| Formula | Symmetry | Functional | Remark | ΔE relative to the R-3m configuration [meV per atom] |
|---|---|---|---|---|
| intermetallic MgAl | #74 | MS2 | doubtful | -4.188 |